Simulation summary

diffusion of the pair of substitutional P and a vacancy on Ru sites along the Σ9 (221)[1-10] symmetric tilt grain boundary in CsCl-type RuAl by r2SCAN (remark: not checked against measurements; the defect's lowest form includes an antisite, and might come apart; a path might leave an antisite behind) => activation energy for migration along [1-10] 2.17 eV, activation energy for migration along [11-4] 3.05 eV, excess migration barrier over bulk for the easiest direction -0.30 eV, migration barrier in the easiest direction minus the bulk's, plus the segregation energy -2.96 eV
RuTi (Pm-3m, no. 221), Nb diffusion via vacancies, substitutional on the Ti site, paired with V_Ti by r2SCAN (remark: not checked against measurements; activation energies built on it missed their lab check) => Em (3D) 3.08 eV, highest transition-state energy among the impurity hops, referenced to the ground-state impurity–vacancy complex 3.08 eV
TiB2 (P6/mmm, no. 191), interstitial vanadium diffusion by r2SCAN (remark: not checked against measurements) => migration energy in the (001) plane 0.80 eV, Em (3D) 2.65 eV
OsAl (Pm-3m), Ta migration by the vacancy mechanism, starting from Ta on Os's site and a vacancy of Os, whose lowest pair has Ta moved to Al's site by optB86b-vdW on r2SCAN geometries (remark: not checked against measurements; an upper bound; activation energies built on it missed their lab check) => Em (3D) 3.44 eV, highest transition-state energy among the impurity hops, referenced to the ground-state impurity–vacancy complex 2.27 eV
ZrSi2 (Cmcm), Zn migration by the interstitial mechanism, axes c < a < b by RPBE on r2SCAN geometries (remark: not checked against measurements) => migration energy in the (010) plane 1.41 eV, upper limit on the migration energy for diffusion in all three dimensions 4.07 eV, formation energy of the highest transition state for Zn migration, referenced to bulk Zn 3.57 eV
NbSi2 (P6_222, no. 180), Pd diffusion via vacancies, substitutional on the Nb site, paired with V_Nb by PBEsol on r2SCAN geometries (remark: not checked against measurements; an upper bound; activation energies built on it missed their lab check) => Em along [001] 4.83 eV, upper limit on the migration energy for diffusion in all three dimensions 5.01 eV, highest transition-state energy among the impurity hops, referenced to the ground-state impurity–vacancy complex 3.90 eV
WC (P-6m2, no. 187), Fe diffusion via vacancies, substitutional on the W site, paired with V_W by RPBE on r2SCAN geometries (remark: not checked against measurements; activation energies built on it missed their lab check) => migration energy in the (001) plane 3.43 eV, upper limit on the migration energy for diffusion in all three dimensions 3.90 eV, highest transition-state energy among the impurity hops, referenced to the ground-state impurity–vacancy complex 2.33 eV
diffusion of the interstitial N along the Σ9 (221)[1-10] symmetric tilt grain boundary in CsCl-type NiAl by r2SCAN (remark: not checked against measurements) => activation energy for migration along [1-10] 0.75 eV, activation energy for migration along [11-4] 1.57 eV, excess migration barrier over bulk for the easiest direction 0.21 eV, migration barrier in the easiest direction minus the bulk's, plus the segregation energy -1.13 eV
diffusion of the interstitial Al in bulk WC-type TaN by RPBE (remark: not checked against measurements) => migration energy (Em) 2.27 eV
ZrB2 (P6/mmm, no. 191), Y diffusion via vacancies, substitutional on the Zr site, paired with V_Zr by r2SCAN (remark: not checked against measurements; activation energies built on it missed their lab check) => migration energy in the (001) plane 5.96 eV, upper limit on the migration energy for diffusion in all three dimensions 8.80 eV, highest transition-state energy among the impurity hops, referenced to the ground-state impurity–vacancy complex 4.76 eV
Ti3SiC2 (P6_3/mmc, no. 194), interstitial Cr diffusion by optB86b-vdW on r2SCAN geometries (remark: not checked against measurements) => migration energy in the (001) plane 1.06 eV, upper limit on the migration energy for diffusion in all three dimensions 5.56 eV, formation energy of the highest transition state for Cr migration, referenced to bulk Cr 3.08 eV
Cu2O (Pn-3m), Ar migration by the interstitial mechanism, path: the lowest for long-range travel, charge 0 by PBEsol (remark: not a true saddle in this method; an unconfirmed saddle; not checked against measurements) => barrier height for migration -0.03 eV